Relaxed structures from a DFT study of the Se vacancy at the Zn core of the 30° Shockley partial in ZnSe (F-43m)

They can include metastable forms and reference structures, such as a clean host or a free molecule. Learned potentials proposed many of the starting structures, and made any amorphous part.

The defect in the dipole's cell (Se287Zn288), relaxed in r2SCAN:
575
Lattice="21.4935 -19.6491 0.9503 20.2659 19.6491 -1.1305 0 0 16.0278" pbc="T T T"
Se 11.009 9.376 -0.532
Zn 27.248 10.257 -0.518
Se 27.245 12.685 -0.481
Se 15.693 6.111 -0.385
Se 22.658 6.175 -0.375
Zn 18.002 6.928 -0.358
Zn 24.97 6.971 -0.409
Se 17.992 9.385 -0.382
Se 24.946 9.41 -0.428
Zn 13.332 10.178 -0.438
Zn 20.306 10.21 -0.38
Se 13.358 12.655 -0.429
Se 20.319 12.662 -0.354
Zn 15.688 13.459 -0.362
Zn 22.637 13.5 -0.385
Se 22.67 15.947 -0.316
Zn 18.075 16.758 -0.268
Zn 13.7 0.388 -0.035
Zn 27.539 0.467 -0.003
Zn 18.467 -2.871 0.089
Se 16.179 -3.693 0.151
Zn 25.432 -2.902 0.178
Se 13.929 -6.971 0.333
Se 27.847 -6.901 0.293
Zn 30.181 -6.12 0.346
Se 30.193 -3.619 0.263
Zn 11.553 -2.866 0.291
Zn 9.299 -6.149 0.544
Se 9.28 -3.733 0.616
Zn 32.545 -2.91 0.592
Se 37.23 -3.723 0.667
Zn 4.73 -2.851 0.75
Se 39.677 -0.428 0.809
Se 4.806 -0.401 0.856
Se 32.697 -0.415 0.873
Zn 37.397 0.413 0.865
Zn 9.394 0.279 1.048
Zn 2.54 0.43 0.954
Se 37.574 2.862 1.066
Zn 5.122 3.681 1.193
Zn 33.043 3.773 1.217
Se 33.05 6.19 1.277
Zn 23.792 0.632 1.409
Se 9.818 2.763 1.364
Zn 7.517 6.905 1.399
Zn 30.632 0.62 1.463
Se 30.713 2.994 1.466
Se 12.167 6.044 1.534
Zn 28.412 7.013 1.47
Se 28.412 9.437 1.473
Zn 26.092 13.51 1.536
Zn 12.173 3.534 1.585
Se 26.133 6.134 1.593
Zn 14.48 6.883 1.606
Se 14.496 9.36 1.572
Se 21.471 9.394 1.624
Zn 16.815 10.182 1.62
Zn 23.78 10.227 1.582
Se 16.842 12.647 1.641
Se 23.779 12.668 1.609
Se 16.957 2.849 1.715
Se 23.871 2.974 1.692
Zn 19.246 3.676 1.727
Zn 26.207 3.695 1.707
Se 19.188 6.125 1.655
Zn 21.489 6.947 1.652
Zn 19.165 13.475 1.655
Se 19.212 15.933 1.727
Zn 21.541 16.777 1.701
Se 21.752 -0.423 1.917
Zn 17.157 0.402 1.918
Se 14.892 -0.428 1.972
Se 24.25 -16.763 2.108
Zn 19.634 -15.941 2.138
Se 19.665 -3.669 2.105
Zn 14.983 -2.872 2.141
Zn 21.978 -2.887 2.106
Se 28.582 -0.382 2.087
Se 19.701 -13.488 2.212
Se 26.659 -13.496 2.226
Zn 22.026 -12.659 2.193
Se 22.048 -10.197 2.215
Zn 24.368 -9.38 2.236
Se 17.401 -6.944 2.233
Se 24.362 -6.906 2.2
Zn 19.705 -6.122 2.189
Zn 28.94 -2.829 2.195
Zn 15.109 -12.651 2.299
Se 15.105 -10.218 2.332
Se 29.018 -10.249 2.322
Zn 17.417 -9.388 2.253
Zn 12.756 -6.14 2.338
Zn 26.662 -6.06 2.287
Se 12.714 -3.721 2.288
Se 26.597 -3.556 2.255
Zn 31.34 -9.441 2.407
Se 31.354 -6.951 2.361
Zn 10.462 -9.397 2.485
Se 10.453 -6.975 2.531
Zn 33.689 -6.181 2.519
Se 33.73 -3.7 2.591
Zn 8.14 -2.825 2.63
Se 5.833 -3.711 2.736
Zn 36.082 -2.905 2.672
Se 36.204 -0.435 2.849
Zn 40.852 0.419 2.82
Se 1.373 -0.412 2.948
Zn 6.018 0.369 2.867
Zn 33.949 0.449 2.888
Se 8.229 -0.465 2.978
Zn 36.461 3.716 3.079
Se 6.262 2.844 3.196
Se 34.135 2.878 3.191
Zn 31.864 6.976 3.295
Zn 8.663 3.507 3.38
Se 8.67 6.039 3.406
Se 29.548 6.131 3.448
Zn 29.425 3.69 3.478
Zn 10.988 6.875 3.515
Se 11.005 9.368 3.47
Zn 27.245 10.252 3.487
Se 27.243 12.68 3.524
Se 13.435 2.798 3.628
Se 15.689 6.105 3.62
Zn 24.966 6.965 3.597
Se 17.989 9.383 3.626
Se 24.943 9.403 3.577
Zn 13.327 10.176 3.566
Zn 20.304 10.208 3.63
Se 13.355 12.654 3.576
Zn 15.685 13.46 3.644
Zn 22.636 13.498 3.623
Se 27.223 2.631 3.678
Se 20.436 2.859 3.748
Zn 15.725 3.639 3.694
Se 22.671 6.119 3.653
Zn 17.997 6.924 3.653
Se 20.317 12.661 3.654
Se 22.669 15.946 3.694
Zn 18.073 16.759 3.737
Zn 22.718 3.673 3.765
Se 11.45 -0.513 3.861
Se 18.356 -0.415 3.935
Zn 13.658 0.323 3.979
Zn 20.631 0.426 3.951
Se 20.765 -16.774 4.131
Zn 23.104 -15.944 4.114
Se 23.267 -3.533 4.11
Zn 18.461 -2.865 4.094
Se 23.171 -13.481 4.191
Zn 18.567 -12.65 4.222
Zn 25.506 -12.673 4.222
Se 18.588 -10.197 4.249
Se 25.53 -10.201 4.239
Zn 20.905 -9.355 4.217
Se 20.92 -6.888 4.189
Zn 16.217 -6.131 4.235
Zn 23.239 -6.031 4.195
Se 16.172 -3.688 4.151
Zn 26.739 0.037 4.196
Se 16.246 -13.49 4.286
Zn 13.93 -9.409 4.342
Zn 27.86 -9.404 4.305
Se 13.92 -6.975 4.334
Se 27.867 -6.919 4.265
Zn 30.192 -6.107 4.342
Se 30.192 -3.614 4.251
Zn 11.57 -2.847 4.329
Zn 25.525 -2.408 4.251
Se 11.614 -10.24 4.468
Zn 9.293 -6.137 4.553
Se 9.278 -3.727 4.613
Zn 32.538 -2.914 4.59
Se 37.23 -3.722 4.67
Zn 4.728 -2.853 4.76
Se 39.676 -0.426 4.811
Se 4.805 -0.403 4.879
Se 32.72 -0.417 4.872
Zn 37.396 0.413 4.861
Zn 2.539 0.428 4.965
Se 37.573 2.863 5.067
Zn 5.109 3.684 5.185
Zn 33.042 3.778 5.205
Se 33.051 6.195 5.277
Zn 30.645 0.638 5.356
Se 9.897 2.769 5.436
Zn 7.511 6.917 5.375
Se 30.714 3.003 5.45
Se 12.183 6.088 5.539
Zn 28.412 7.001 5.455
Se 28.41 9.427 5.472
Zn 26.098 13.513 5.539
Zn 12.205 3.605 5.583
Zn 26.172 3.683 5.616
Se 26.134 6.118 5.586
Zn 14.498 6.903 5.612
Se 14.5 9.375 5.579
Se 21.473 9.389 5.629
Zn 16.818 10.19 5.627
Zn 23.78 10.227 5.587
Se 16.841 12.653 5.648
Se 23.784 12.67 5.616
Zn 24.349 0.219 5.708
Se 23.947 2.716 5.681
Se 16.953 2.848 5.718
Zn 19.243 3.673 5.74
Se 19.188 6.124 5.662
Zn 21.495 6.94 5.653
Zn 19.165 13.477 5.662
Se 19.209 15.934 5.733
Zn 21.537 16.778 5.708
Zn 10.274 0.279 5.765
Se 21.946 -0.408 5.874
Zn 17.163 0.4 5.923
Se 28.644 -0.45 5.951
Se 14.898 -0.431 5.987
Se 24.243 -16.764 6.114
Zn 19.634 -15.942 6.141
Se 19.663 -3.67 6.098
Zn 21.958 -2.857 6.071
Se 19.7 -13.489 6.216
Se 26.655 -13.494 6.225
Zn 22.026 -12.663 6.197
Se 22.046 -10.202 6.219
Zn 24.367 -9.39 6.235
Se 17.402 -6.942 6.231
Se 24.364 -6.92 6.203
Zn 19.708 -6.122 6.184
Zn 26.677 -6.121 6.248
Se 26.652 -3.644 6.167
Zn 14.993 -2.871 6.156
Zn 28.979 -2.893 6.245
Zn 15.109 -12.647 6.297
Se 15.105 -10.214 6.333
Se 29.016 -10.244 6.317
Zn 17.417 -9.386 6.253
Zn 12.758 -6.156 6.349
Se 12.727 -3.735 6.304
Zn 31.341 -9.444 6.409
Se 31.355 -6.953 6.362
Zn 10.459 -9.404 6.485
Se 10.452 -6.981 6.531
Zn 33.689 -6.181 6.525
Se 33.733 -3.699 6.591
Zn 8.169 -2.859 6.648
Se 5.848 -3.702 6.744
Zn 36.085 -2.903 6.676
Zn 40.846 0.42 6.825
Se 8.216 -0.438 6.906
Se 36.216 -0.434 6.852
Zn 5.983 0.443 6.876
Zn 33.965 0.459 6.882
Se 1.365 -0.412 6.955
Zn 36.459 3.713 7.08
Se 6.273 2.887 7.193
Se 34.13 2.885 7.187
Zn 31.907 7.019 7.301
Zn 8.671 3.624 7.367
Se 8.662 6.108 7.401
Zn 29.541 3.812 7.476
Se 29.589 6.221 7.455
Zn 10.998 6.886 7.529
Se 11.006 9.377 7.48
Zn 27.245 10.248 7.487
Se 27.243 12.678 7.528
Se 13.446 2.828 7.633
Se 15.69 6.112 7.629
Se 22.685 6.076 7.63
Zn 24.965 6.952 7.591
Se 17.989 9.385 7.633
Se 24.944 9.394 7.578
Zn 13.328 10.18 7.576
Zn 20.305 10.207 7.633
Se 13.355 12.657 7.584
Zn 22.635 13.498 7.628
Se 20.46 2.84 7.734
Se 27.329 2.868 7.67
Zn 15.747 3.649 7.704
Zn 22.765 3.614 7.677
Zn 18 6.927 7.659
Se 20.317 12.66 7.659
Zn 15.685 13.462 7.653
Se 22.668 15.946 7.698
Zn 18.073 16.76 7.746
Se 11.457 -0.465 7.936
Se 18.394 -0.415 7.914
Se 25.288 -0.449 7.929
Zn 20.693 0.398 7.868
Zn 13.7 0.388 7.976
Zn 27.536 0.443 7.953
Se 20.763 -16.774 8.136
Zn 23.102 -15.945 8.123
Se 23.138 -3.677 8.105
Zn 18.472 -2.862 8.093
Se 23.171 -13.484 8.196
Zn 18.559 -12.665 8.227
Zn 25.509 -12.681 8.23
Se 25.529 -10.209 8.243
Zn 20.883 -9.397 8.224
Se 20.869 -6.943 8.195
Zn 16.227 -6.129 8.238
Zn 23.18 -6.132 8.201
Se 16.185 -3.688 8.157
Zn 25.461 -2.901 8.164
Se 16.238 -13.494 8.289
Se 18.568 -10.216 8.253
Zn 13.947 -9.397 8.349
Zn 27.862 -9.423 8.315
Se 13.931 -6.968 8.343
Se 27.865 -6.936 8.268
Se 30.219 -3.638 8.277
Zn 11.552 -2.866 8.301
Zn 30.193 -6.137 8.353
Se 11.63 -10.206 8.475
Zn 9.297 -6.152 8.554
Se 9.28 -3.736 8.627
Zn 32.565 -2.922 8.602
Se 37.229 -3.72 8.678
Zn 4.728 -2.852 8.763
Se 39.679 -0.427 8.82
Se 4.803 -0.402 8.87
Se 32.774 -0.425 8.88
Zn 37.4 0.413 8.869
Zn 2.537 0.429 8.968
Zn 9.395 0.279 9.063
Se 37.569 2.862 9.072
Zn 5.12 3.678 9.207
Zn 33.077 3.792 9.219
Se 33.065 6.207 9.287
Zn 30.755 0.667 9.433
Se 9.815 2.764 9.378
Zn 7.515 6.901 9.414
Se 30.749 3.032 9.466
Se 12.163 6.045 9.548
Zn 28.418 7.029 9.469
Se 28.414 9.451 9.482
Zn 26.093 13.507 9.545
Zn 12.171 3.535 9.597
Se 26.138 6.152 9.599
Zn 14.476 6.883 9.62
Zn 21.505 6.921 9.629
Se 14.492 9.361 9.586
Se 21.476 9.375 9.624
Zn 16.811 10.183 9.632
Zn 23.781 10.221 9.587
Se 23.78 12.663 9.619
Se 16.968 2.846 9.719
Se 23.913 2.85 9.729
Zn 19.264 3.66 9.727
Zn 26.178 3.718 9.663
Se 19.196 6.114 9.659
Se 16.838 12.649 9.655
Zn 19.162 13.477 9.667
Se 19.209 15.934 9.741
Zn 21.54 16.777 9.716
Se 21.804 -0.426 9.925
Zn 17.177 0.395 9.897
Zn 24.075 0.413 9.889
Se 14.905 -0.425 9.973
Se 28.732 -0.413 9.995
Se 24.247 -16.764 10.121
Zn 19.632 -15.947 10.148
Se 19.643 -3.683 10.11
Zn 14.985 -2.869 10.148
Zn 21.944 -2.879 10.091
Se 19.697 -13.495 10.222
Se 26.656 -13.499 10.238
Zn 22.023 -12.673 10.204
Se 22.042 -10.214 10.226
Zn 24.364 -9.408 10.244
Se 17.391 -6.948 10.243
Se 24.36 -6.943 10.211
Zn 19.695 -6.133 10.194
Se 26.655 -3.683 10.194
Zn 28.977 -2.901 10.232
Zn 15.122 -12.644 10.308
Se 29.014 -10.255 10.336
Se 15.107 -10.213 10.343
Zn 17.417 -9.39 10.263
Zn 26.683 -6.157 10.266
Zn 12.758 -6.135 10.347
Se 12.716 -3.716 10.298
Zn 31.337 -9.449 10.422
Se 31.354 -6.959 10.379
Zn 10.466 -9.388 10.494
Se 10.455 -6.966 10.542
Zn 33.69 -6.187 10.536
Se 33.737 -3.705 10.61
Zn 8.139 -2.826 10.641
Se 5.833 -3.713 10.749
Zn 36.089 -2.907 10.689
Zn 40.849 0.417 10.836
Se 36.232 -0.439 10.866
Zn 6.016 0.369 10.881
Zn 33.99 0.459 10.904
Se 8.227 -0.465 10.991
Se 1.371 -0.413 10.963
Zn 36.471 3.712 11.093
Se 6.261 2.844 11.211
Se 34.144 2.885 11.204
Zn 31.913 7.024 11.309
Zn 8.661 3.509 11.396
Se 8.666 6.041 11.424
Zn 29.557 3.826 11.487
Se 29.592 6.233 11.463
Zn 10.985 6.874 11.531
Se 11.001 9.367 11.489
Zn 27.248 10.261 11.499
Se 27.245 12.687 11.536
Se 13.437 2.798 11.637
Se 15.691 6.102 11.628
Zn 24.965 6.975 11.603
Se 17.992 9.38 11.633
Se 24.945 9.412 11.589
Zn 13.325 10.174 11.583
Zn 20.307 10.205 11.626
Se 13.353 12.652 11.595
Zn 22.638 13.496 11.633
Se 27.336 2.888 11.688
Zn 15.729 3.636 11.695
Zn 22.727 3.689 11.714
Se 22.671 6.132 11.652
Zn 18.001 6.921 11.653
Se 20.319 12.659 11.661
Zn 15.684 13.458 11.661
Se 22.669 15.944 11.706
Se 20.445 2.854 11.752
Zn 18.073 16.758 11.755
Se 11.451 -0.512 11.868
Se 18.335 -0.419 11.936
Se 25.264 -0.43 11.919
Zn 20.612 0.408 11.905
Zn 13.661 0.323 11.979
Zn 27.508 0.469 11.961
Se 20.76 -16.777 12.145
Zn 23.1 -15.949 12.128
Se 23.128 -3.682 12.118
Zn 18.452 -2.867 12.1
Se 23.168 -13.489 12.205
Zn 18.564 -12.667 12.236
Zn 25.503 -12.683 12.237
Zn 20.884 -9.401 12.231
Se 20.867 -6.947 12.202
Zn 16.217 -6.127 12.247
Zn 23.179 -6.143 12.205
Se 16.164 -3.687 12.163
Zn 25.437 -2.889 12.168
Se 16.245 -13.495 12.3
Se 18.569 -10.218 12.262
Se 25.527 -10.214 12.254
Zn 27.858 -9.422 12.327
Se 13.921 -6.962 12.347
Se 27.864 -6.94 12.29
Se 30.205 -3.63 12.282
Zn 11.573 -2.845 12.341
Zn 13.946 -9.391 12.355
Zn 30.189 -6.134 12.364
Se 11.631 -10.203 12.482
Zn 9.296 -6.132 12.566
Se 9.28 -3.723 12.626
Zn 32.556 -2.92 12.611
Se 37.229 -3.724 12.69
Zn 4.729 -2.854 12.773
Se 39.679 -0.428 12.832
Se 4.804 -0.403 12.893
Se 32.761 -0.423 12.884
Zn 37.4 0.412 12.889
Zn 2.539 0.428 12.98
Se 37.572 2.861 13.088
Zn 5.109 3.684 13.201
Zn 33.077 3.79 13.232
Se 33.065 6.205 13.295
Zn 30.738 0.666 13.441
Se 9.899 2.769 13.449
Zn 7.508 6.921 13.395
Se 30.748 3.032 13.478
Zn 28.419 7.029 13.482
Se 28.413 9.451 13.491
Zn 12.208 3.604 13.594
Se 12.186 6.087 13.553
Se 26.136 6.159 13.607
Zn 14.503 6.899 13.622
Zn 21.482 6.967 13.64
Se 14.503 9.372 13.592
Se 21.471 9.409 13.634
Zn 16.822 10.186 13.636
Zn 23.785 10.232 13.6
Se 23.786 12.675 13.629
Zn 26.101 13.516 13.554
Se 16.949 2.85 13.726
Se 23.898 2.865 13.736
Zn 19.239 3.675 13.733
Zn 26.166 3.727 13.684
Se 19.185 6.126 13.668
Se 16.844 12.65 13.661
Zn 19.168 13.474 13.673
Se 19.211 15.931 13.748
Zn 21.539 16.777 13.722
Zn 10.279 0.279 13.777
Se 21.792 -0.415 13.934
Zn 17.144 0.402 13.919
Zn 24.069 0.422 13.869
Se 14.884 -0.433 13.996
Se 28.707 -0.403 14.003
Se 24.242 -16.764 14.13
Se 19.636 -3.682 14.115
Zn 21.931 -2.87 14.098
Zn 19.634 -15.947 14.159
Se 19.698 -13.495 14.233
Se 26.653 -13.493 14.244
Zn 22.025 -12.672 14.214
Se 22.043 -10.213 14.236
Se 17.389 -6.948 14.248
Se 24.359 -6.94 14.219
Zn 19.693 -6.133 14.2
Se 26.639 -3.662 14.206
Zn 14.994 -2.872 14.172
Zn 28.968 -2.89 14.243
Zn 15.121 -12.644 14.316
Se 15.105 -10.213 14.349
Se 29.009 -10.237 14.348
Zn 17.416 -9.391 14.27
Zn 24.365 -9.406 14.254
Zn 26.679 -6.141 14.281
Se 12.726 -3.732 14.32
Zn 31.338 -9.445 14.429
Se 31.349 -6.953 14.39
Zn 12.761 -6.151 14.366
Zn 10.466 -9.392 14.503
Se 10.454 -6.971 14.547
Zn 33.686 -6.184 14.545
Se 33.728 -3.702 14.619
Zn 8.172 -2.857 14.662
Zn 36.082 -2.906 14.698
Se 5.85 -3.699 14.757
Zn 40.848 0.42 14.845
Se 8.219 -0.436 14.918
Se 36.21 -0.437 14.879
Zn 5.984 0.444 14.889
Zn 33.959 0.454 14.926
Se 1.367 -0.412 14.971
Zn 36.462 3.711 15.104
Se 6.275 2.887 15.207
Se 34.133 2.88 15.22
Zn 31.907 7.019 15.318
Zn 8.673 3.625 15.381
Se 8.665 6.108 15.416
Zn 29.549 3.817 15.502
Se 29.588 6.225 15.474
Zn 11.001 6.886 15.543
Se 13.447 2.828 15.647
Se 27.326 2.882 15.698
Zn 15.746 3.649 15.717
Zn 22.689 3.751 15.683
Se 20.43 2.864 15.755
Se 18.319 -0.423 15.945
Se 25.272 -0.427 15.914
Zn 20.574 0.417 15.896
Se 11.457 -0.466 15.951
Zn 23.104 -15.943 16.14
Se 23.123 -3.676 16.119
Se 20.765 -16.774 16.155
Se 23.173 -13.481 16.216
Zn 18.559 -12.666 16.244
Zn 25.51 -12.675 16.25
Zn 20.882 -9.397 16.238
Se 20.865 -6.942 16.21
Zn 23.175 -6.138 16.209
Se 16.239 -13.495 16.31
Se 18.567 -10.217 16.27
Se 25.529 -10.201 16.268
Zn 27.856 -9.398 16.346
Zn 16.225 -6.133 16.258
Zn 13.947 -9.399 16.366
Se 11.63 -10.207 16.492
